Crystal; Space group; Case; measured; Method; Remark; Result
TiSiC2; P3m1; Sb substituting for Si (Sb_{Si}) (site 1 of 2), 1-in-8 replacement; -; LAK; doubtful: it includes the strain energy of another functional's geometry; energy of substitution 2.6 eV
HfSiO4; Pmn2_1; (100) surface plane, thickness t = 4.5 Å; bulk HfSiO4 (amorphous): band gap 6.0 eV; HSE06@PBE; -; computed bandgap energy 4.7 eV